DFT results

dissociative attachment process e + ZrF2Cl2 → F + ZrFCl2⁻ in the gas phase by B2GP-PLYP-D3(BJ)//ωB97X-D3(BJ) (remark: not checked against measurements; a ground state's spin is unsure) → thermochemical threshold energy at 0 K 5.30 eV
non-crystalline In–Ga–Zn oxide with [In]:[Ga]:[Zn] = 3:1:2, O atom (neighbours Zn at 1.97 Å (which has 3 O), Zn at 2.00 Å (4 O), Zn at 2.09 Å (4 O), In at 2.10 Å (5 O); 2.43 Å from the defect) at an O vacancy (charge 0; the missing O was bonded to 2 In and 2 Zn; nearest metals Zn at 1.7 Å, In at 2.0 Å, Zn at 2.3 Å, In at 2.5 Å and In at 3.2 Å) by r2SCAN ΔSCF (remark: not checked against measurements; a learned potential made the glass; it may ionize in a larger cell) → core-level O 1s binding-energy shift (relative to its element's mean in the defect-free film) 0.30 eV
*AlF3 → *AlF2 + *F over Ir(111) by rev-vdW-DF2 (remark: this method missed its lab check) → activation barrier from the adsorbed reactant 1.07 eV, energy of the transition state relative to the gas-phase reactant -0.16 eV
zinc(II) sulfide (#186), I1 stacking fault on (0001) by HSE06 on r2SCAN geometries (remark: not checked against measurements) → fault energy -3.6 mJ/m²